DFT results

## ordered In₀.₂₅Ga₀.₂₅Al₀.₅N [I4̄2m], biaxially strained by -1.2% in the (001) plane
HSE03 results
theoretical smallest direct gap: 2.947 eV

## NiPdFe [I4mm]
mBEEF results
density of states within about 0.2 eV of the Fermi level: 0.627 states/eV per atom
mean Fermi velocity: 4.865 10⁵ m/s
spin polarisation near the Fermi level: -48.82 %
largest spin moment on one atom: 3.103 μB

## CuCo₄Y₅ [P4/mmm]
PET-OMat-S (machine-learned potential) results
shear modulus (Hill average): 37.86 GPa
Young's modulus (Hill average): 98.48 GPa
elastic constant C11: 143.4 GPa
elastic constant C12: 51.12 GPa
elastic constant C13: 51.55 GPa
elastic constant C33: 145.1 GPa

## Ag₂CaS₂ [I4/mmm]
DFT (r2SCAN) results
volume: 20.4 Å³ per atom

## MgYAu2Cd2 [P-3m1]
HSE12s results
remark: without LO-TO splitting
top optical phonon: 226 cm⁻¹

## PdTi₃ [Cmcm]
DFT (r2SCAN) results
density: 6.349 g/cm³
mean distance to the nearest neighbour: 2.667 Å
lattice constant a: 6.356 Å
lattice constant b: 9.357 Å
lattice constant c: 4.398 Å
mean distance from the Pd site to its 8 nearest neighbours: 2.754 Å

## Sb₂GaN₂As [P3m1]
LDA+SOC results
remark: doubtful: the gap is so narrow that the bands may be crossed or inverted
theoretical smallest direct gap: 0.481 eV

## CuPtZr₄ [I422]
MS-PBEl results
volume: 19.5 Å³ per atom